First-principles data

When a 2D slab of Se2Ta in #12 (1-layer slab) is calculated with PBE+D3(BJ), the cleaving energy is 0.6 J m-2.
We ran GGA-PBE on O4SiSn in #113 and found that its formation energy from the elements is -2.0 eV/atom.
We ran GGA-PBEsol on TaNbC2 in P-6m2 (under +1.5% of biaxial strain in the (0001) plane) and found that its density of electronic states g(E) within roughly 0.4 eV on either side of the Fermi level is 0.773 states/eV per atom.
We ran r2SCAN+D3(BJ)-ATM on Mg4O7Zn3 in #12 and found that its CBM effective mass is 0.31 m0.